{"formula": "L10 MnGa", "sg": "No. 123", "case": "(110)-oriented surface, 13.4 Å film", "xc": "PET-OMat-S (machine-learned potential)", "surface energy σ [J m-2]": 1.30}
{"formula": "NaLiCo2O4", "sg": "No. 12", "xc": "PET-OMat-S (machine-learned potential)", "G_VRH [GPa]": 81.47, "Hill-averaged Young's modulus [GPa]": 203.9, "ν_H": 0.251, "polycrystalline P-wave velocity [km/s]": 7.067, "shear sound speed (polycrystalline) [km/s]": 4.073, "Debye temperature derived from elastic moduli [K]": 648.5}
{"formula": "CaTaO3", "sg": "No. 221", "case": "V(O)× defect, 40-atom cell", "xc": "PBEsol", "average outward displacement of the defect's nearest neighbors [angstrom]": -0.583, "displacement d_max of the most displaced host atom [angstrom]": 0.583}
{"formula": "Na2CuO2", "sg": "No. 71", "case": "(010)-oriented surface, 9.1 Å film", "xc": "PBE", "remark": "doubtful", "density of electronic states g(E) within roughly 0.2 eV on either side of the Fermi level [states/eV per atom]": 0.191, "spin polarisation near the Fermi level [%]": 31.57, "largest atomic spin magnetic moment [μ_B]": 0.498}
{"formula": "CrB4", "sg": "No. 71", "xc": "r²SCAN", "density of electronic states g(E) within roughly 0.2 eV on either side of the Fermi level [states/eV per atom]": 0.089}
{"formula": "Pt6ZnSn", "sg": "No. 123", "case": "Al(Zn) defect, 1 in 4", "xc": "PET-OMAD-S (machine-learned potential)", "ΔE_sub [eV]": -1.51}
{"formula": "SnSiGe2", "sg": "Fmm2", "case": "(010) surface, 4.9 Å film, hydrogen-capped", "xc": "PBEsol", "E_surf with the bulk solid and H2 molecules as reference states [J m-2]": 0.455}
{"formula": "Bi4Te2Se", "sg": "No. 166", "case": "(11-20)-oriented surface, 11.0 Å film", "xc": "PBE", "work function φ [eV]": 4.13}
{"formula": "monoclinic InGaO3", "sg": "No. 12", "case": "(100)-oriented surface, 12.7 Å film", "xc": "PBEsol", "avg. NN distance r_NN [angstrom]": 1.908, "slab thickness d between the centres of the outermost atoms [angstrom]": 10.64, "closest atom–atom distance [angstrom]": 1.823}
{"formula": "TaNb5S4O4", "sg": "No. 6", "xc": "PBE", "average Nb nearest-neighbor distance [angstrom]": 2.145, "average Ta nearest-neighbor distance [angstrom]": 2.123}
{"formula": "Al2AsSb", "sg": "No. 115", "xc": "PBE0@PBE", "calculated maximum gap around the Fermi energy [eV]": 1.916, "calculated ε(lowest unoccupied) − ε(highest occupied) [eV]": 1.916}
{"formula": "LiHS", "sg": "No. 26", "case": "Li(i)× defect, 24-atom cell, from the pure elements", "xc": "PBEsol", "defect formation energy [eV]": 0.57}
{"formula": "Bi2Sb4Se6Te3", "case": "ultrathin sheet", "xc": "HSE06", "electron affinity χ [eV]": 4.70}
{"formula": "HfZrO4", "sg": "No. 119", "xc": "MACE-MPA-0 (machine-learned potential)", "average volume per atom [Å3/atom]": 14.6}
{"formula": "Y4AgHg2In", "sg": "R-3m", "case": "(11-20) surface, 10.3 Å film", "xc": "LDA", "density of electronic states g(E) within roughly 0.2 eV on either side of the Fermi level [states/eV per atom]": 1.155}
{"formula": "Cu3Au-type Pd3Sn", "case": "(111)-oriented surface, 11.5 Å film", "xc": "r²SCAN", "work function φ [eV]": 4.70}
{"formula": "CaCu5-type YCu5", "case": "V(Cu)× defect (8-fold site), 36-atom cell, Cu-rich", "xc": "r²SCAN", "defect formation energy [eV]": 1.27}
{"formula": "Sn3SiO8", "sg": "Immm", "xc": "r²SCAN", "calculated band gap [eV]": 2.25}
{"formula": "Zn4Sn2SiGeN8", "sg": "No. 1", "xc": "r²SCAN", "average volume per atom [Å3/atom]": 12.1}
{"formula": "Pb5S4Se", "sg": "No. 166", "xc": "PBEsol", "remark": "without LO-TO splitting", "highest Γ-point phonon frequency [cm^-1]": 231}
{"formula": "Ni3Sn4", "sg": "No. 12", "case": "(001)-oriented surface, 9.9 Å film", "xc": "PBE", "density of electronic states g(E) within roughly 0.2 eV on either side of the Fermi level [states/eV per atom]": 0.556}
{"formula": "YInAlGaO6", "sg": "No. 146", "case": "Sn(In) defect, 1 in 4", "xc": "PBEsol", "remark": "doubtful", "net spin magnetic moment per cell [μ_B]": 0.926}
{"formula": "W4SSe7", "sg": "No. 156", "xc": "PBE+D3(BJ)", "a [angstrom]": 3.261, "length of lattice vector c [angstrom]": 25.39}
{"formula": "Rb2BrI", "sg": "P4/mmm", "case": "neutral Br-on-I antisite, 32-atom cell, from the pure elements", "xc": "LDA", "remark": "doubtful: it includes the strain energy of another functional's geometry", "defect formation energy [eV]": -0.44}